Crystal, Symmetry, System, Functional, Remark, Result
gas-phase dissociative ionization e⁻ + Ta(CH2SiMe3)Cl4 → Ta(CH2SiMe3)Cl3⁺ + Cl + 2 e⁻, -, -, PBE0-D3(BJ)//ωB97X-D3(BJ), not checked against measurements, thermochemical threshold at 0 K 10.27 eV
gaseous TiHCl3, -, name: trichlorohydridotitanium, binary-encounter-Bethe (BEB) theory on G0W0 levels//ωB97X-D3(BJ), not checked against measurements, electron-impact TICS at 200 eV 10.4 Å²; electron-impact TICS at 500 eV 6.01 Å²; electron-impact TICS at 1000 eV 3.63 Å²
amorphous InGaZnO_x (In/Ga/Zn molar ratio 2/1/2), -, "O atom (bonded to 1 In, 1 Ga and 1 Zn at 1.84 to 2.05 Å), defect-free quenched configuration #5", LAK on r2SCAN geometries, such values missed their lab check; a learned potential made the glass, ¹⁷O C_Q 5.05 MHz
monoclinic ZrO2, P21/c, "Tc atom occupying a Zr lattice site, charge +1, spin 1, about C1 symmetry, nucleus: Zr with 7 O at 2.04 to 2.28 Å, 3.43 Å from the atom with the most spin", DFT-HSE06, hardly checked against measurements for such a metal; the isotropic part is numerically unsure by about 3 MHz; the isotropic part lacks core polarization, smallest-magnitude principal value of the ⁹¹Zr hyperfine tensor -5.06 MHz; ⁹¹Zr principal hyperfine coupling constant of intermediate magnitude -5.59 MHz; A(⁹¹Zr) principal value (largest in magnitude) -7.57 MHz
zinc-blende GaP, F-43m, "Hf on Ga's site, charge 0, spin 1/2, about D2 symmetry, nucleus: Ga with 4 P at 2.35 to 2.37 Å, 3.92 Å from the atom with the most spin, mean of 4 alike", r2SCAN on HSE06 geometries, the isotropic part lacks core polarization; in a test radical the isotropic part was over 25% off the all-electron value, ⁶⁹Ga isotropic hyperfine coupling 245 MHz; anisotropic part (A∥ − a_iso)/2 of the ⁶⁹Ga hyperfine interaction 4.98 MHz
a-HfO2 between two W(110) contacts (6.2 extra O/nm²), -, O atom (bonded to 3 W at 2.06 to 2.35 Å and 1 Hf at 2.06 Å; 2.6 Å from the defect's centre; 1.4 Å outside the electrode's outer plane) at interstitial O (1.3 Å outside the electrode's outer plane) in a stack, PBEsol ΔSCF on r2SCAN geometries, "atoms' shifts narrowly missed their lab check; one small model of the interface; the stack has a lower, rebuilt form; includes a wider rearrangement of the stack", "O 1s CLS vs. the same atom with the defect absent 0.55 eV; O 1s binding-energy shift excluding final-state screening, vs. the same atom with no defect 0.46 eV; final-state contribution to the O 1s core-level shift relative to the same atom without the defect 0.09 eV"
amorphous InGaZnO_x (In/Ga/Zn molar ratio 2/3/1), -, "In atom (bonded to 6 O; 3.83 Å from the defect) at interstitial H (charge -1; as H on metal; nearest metals Ga at 1.7 Å, Zn at 1.8 Å, Ga at 2.7 Å, Ga at 3.1 Å and In at 3.2 Å)", DFT-r2SCAN, "not checked against measurements; a learned potential made the glass; usually not the lowest form at this charge; without the cell's charged background, about 0.2 eV higher per unit of positive charge; with the core hole its sign may differ", initial-state contribution to the In 1s binding energy shift from the average over In atoms in the defect-free film -0.17 eV; initial-state In 1s core-level binding energy shift relative to the same atom in the defect-free structure 0.07 eV
alpha-Al2O3, R-3c, "Ge on Al's site next to Zr on Al's site, charge -1, spin 1/2, about C3 symmetry, nucleus: Zr with 6 O at 2.01 to 2.18 Å, part of the defect, 2.68 Å from the atom with the most spin", DFT-HSE06, the isotropic part is numerically unsure by about 3 MHz; the isotropic part lacks core polarization, smallest-magnitude principal value of the ⁹¹Zr hyperfine tensor -19.8 MHz; ⁹¹Zr principal hyperfine coupling constant of intermediate magnitude -19.8 MHz; A(⁹¹Zr) principal value (largest in magnitude) -43.1 MHz
amorphous InGaZnO_x (In/Ga/Zn molar ratio 1/2/1), -, "Ga atom (neighbours O at 1.87, 1.88, 2.12 and 2.16 Å; H at 1.59 Å; nearest metal Zn at 3.00 Å; 1.59 Å from the defect) at an O vacancy holding one H (charge +1; as H on metal; the missing O was bonded to 1 In and 2 Ga; nearest metals Ga at 1.8 Å, In at 2.3 Å, Zn at 2.8 Å, Zn at 2.8 Å and Zn at 3.1 Å)", LAK on r2SCAN geometries, such values missed their lab check; a learned potential made the glass, C_Q(⁷¹Ga) 30.3 MHz; η (EFG) 0.50
rutile GeO2 (P42/mnm) containing 1.5×10²¹ cm⁻³ substitutional H on O sites (2.08% site fraction), -, "periodic charge-neutral doping, pristine r2SCAN lattice constants, SOC not included", LAK on r2SCAN geometries, the same calculation in HSE06 missed its lab check, "absorption-edge blueshift of the pristine host in the rigid-band approximation (RBA) at equivalent electron doping 1.502 eV; electron effective mass from the plasma frequency (undoped host, rigid bands, same n) 0.490 m0; bare plasma energy for the same number of electrons in the rigid bands of the undoped host 2.05 eV"
cubic iridium (Ir), #225, "Cl-O pair (both atoms off-center substitutionals on Ir sites), supercell with 108 lattice sites", DFT-r2SCAN, "this method missed its lab check on indium's pairs in Cu and Ag; may include binding to the vacancies beside the guests; the two sharing one site, which wasn't tried, may be lower; the interaction reaches far, so further shells and periodic images may matter", binding energy Eb in the most energetically favorable arrangement identified (positive values indicate attraction) 1.935 eV
"PtSSe-on-SnS2 bilayer, with the PtSSe layer ordered Se-Pt-S upward, going from AbC AbC to AbC BcA stacking by sliding", -, "bottom-up stacking notation, uppercase anions, strained into a commensurate 1×1 cell", r2SCAN+rVV10, not checked against measurements, interlayer binding energy (in AbC BcA stacking) 17.37 meV/Å²; barrier for layer sliding away from the AbC BcA registry 21.77 meV per unit cell; sliding barrier per area (out of AbC BcA stacking) 1.908 meV/Å²; barrier to interlayer sliding from the AbC AbC stacking order 13.19 meV per unit cell; peak interlayer shear stress (out of AbC BcA stacking) 421 MPa
ferroelectric orthorhombic HfO2, -, "N atom occupying an O lattice site neighboring a Zr atom occupying a Hf lattice site, 0 charge state, spin-1/2, at the O site with 3 Hf neighbors at an average distance of 2.10 Å, near-C1 symmetry", DD-PBE0 on HSE06 geometries, the electron may be partly the host's own, N↑ − N↓ summed over all Hf atoms -0.01 electrons; N↑ − N↓ summed over all N atoms 0.83 electrons; N↑ − N↓ summed over all O atoms 0.18 electrons; N↑ − N↓ summed over all Zr atoms -0.01 electrons
substitutional Sb on the Se site in freestanding 1T-ZrSe2 monolayer, -, -, rev-vdW-DF2, such values missed their lab check, "(+1/0) charge transition level above the VBM 0.15 eV; (+1/0) charge transition level below the CBM 0.31 eV; Fermi-level position of the +1/0 charge-state transition, with the vacuum level as zero -5.61 eV; (0/−1) charge transition level above the VBM 0.30 eV; (0/−1) charge transition level below the CBM 0.15 eV; Fermi-level position of the 0/-1 charge-state transition, with the vacuum level as zero -5.46 eV"
initially clean W(110) with 14.2 H atoms added per nm², -, "recoil ejection of H from the surface, single trajectory, topmost H bonded to 3 W atoms of the slab and given 3.294 eV of kinetic energy along the outward normal, 0.85 nm² supercell, T = 0 K", r2SCAN molecular dynamics, -, net potential-energy increase ΔEp after 2.21 fs 0.57 eV; net potential-energy increase ΔEp after 4.81 fs 1.63 eV; net potential-energy increase ΔEp after 8.37 fs 2.55 eV; net potential-energy increase ΔEp after 13.57 fs 2.88 eV; net potential-energy increase ΔEp after 20.56 fs 3.03 eV
HfZrO4, Pc, "Mg on Hf's site next to W on Hf's site, polar orthorhombic phase, Hf and Zr in alternate (001) planes, charge -2, spin 1, about C1 symmetry, nucleus: W with 7 O at 2.02 to 2.29 Å, part of the defect and with the most spin", DD-PBE0 on HSE06 geometries, -, atomic spin population (Voronoi partitioning) 1.501 electrons
reaction NH3* → NH2* + H* on Ru(10-15) precovered with 1.2 DMBD per nm², -, "1.69 nm² cell, dmbd: 2,3-dimethylbutadiene", rev-vdW-DF2, this method missed its lab check on clean surfaces' barriers; any barrier to entering the layer is left out, apparent activation energy relative to the gas-phase reactant -0.47 eV
O vacancy near the amorphous HfO2/amorphous SiO2 interface (model 2), -, "0.3 Å into the amorphous HfO2 from interface 1, total charge 0, reaction: the O vacancy + H2 → 2 H on its cations", RPBE, "one path at one site in one model; the H2 is bound to the site; may include a change elsewhere in the stack; the start was held apart, and is no minimum; not checked against measurements", EIS relative to neutral site + H2(g) 1.24 eV
amorphous SiO2 with a surface fluorine density of 4.1 nm⁻², -, "O atom (bonded to P, and to Si of the surface) of intact adsorbed BuPO3H2, adsorbate coverage of 0.69 per nm²", r2SCAN ΔSCF on r2SCAN+rVV10 geometries, "not checked against measurements; one small patch, and a learned potential made the glass; the surface is metastable, as it has a lower form", core-level O 1s binding-energy shift (relative to O bonded to P in gaseous BuPO3H2) 2.66 eV; initial-state part of the O 1s shift (relative to O bonded to P in gaseous BuPO3H2) 3.43 eV; final-state (screening) part of the O 1s shift (relative to O bonded to P in gaseous BuPO3H2) -0.77 eV
"surface reaction Hf(NH2)Br4_ads → Hf(NH2)Br3_ads + Br_ads on HfN(100), Hf/N termination", -, -, harmonic transition-state theory on r2SCAN+rVV10//rev-vdW-DF2, the same calculation in rev-vdW-DF2 missed its lab check on barriers, "log10 of the forward rate coefficient in s⁻¹ at 200 °C 7.2; log10 of the forward rate coefficient in s⁻¹ at 300 °C 8.1; log10 of the forward rate coefficient in s⁻¹ at 400 °C 8.8; log10 of the reverse rate coefficient in s⁻¹ per surface site at 300 °C, for unit coverages of the reacting species 1.9"
CH3COH_ads on platinum (111), -, -, RPBE//rev-vdW-DF2, the same calculation in rev-vdW-DF2 missed its lab check, "formation energy (gas-phase references: CH4, H2O, H2) 2.21 eV"
amorphous Ga-Zn-O with Ga:Zn = 1:1, -, "O atom (bonded to 2 Ga and 1 Zn at 1.83 to 1.92 Å), defect-free quenched configuration #7", LAK on r2SCAN geometries, "such values missed their lab check; a learned potential made the glass; the sign means little, as η is near 1", ¹⁷O C_Q -3.94 MHz
excess fluorine atom in a-W2C, -, "averaged over structural models, half occupation of the deepest site at equilibrium with ideal-gas F2", DFT-r2SCAN, "not checked against measurements; the glass itself settled at a site, which makes this unsure; a most stable site has a host atom moved to another place, and a lower one may have been missed; the search's rougher settings may have chosen the wrong site or path; a learned potential made the glass", log₁₀[p_gas(25 °C)/bar] -61.6; log₁₀[p_gas(100 °C)/bar] -47.5; log₁₀[p_gas(400 °C)/bar] -22.6
adsorbate-free β-Si3N4(0001), -, "etch step Br2(g) → Br (on 1 N and 1 Si) + Br (on 1 Si) (Br2 breaking its Br-Br bond), periodic slab with a lateral area of 1.50 nm²", r2SCAN+rVV10, "the surface is metastable, as it has a lower form", TS bond distance of the Br–Br bond cleaved in the reaction 2.37 Å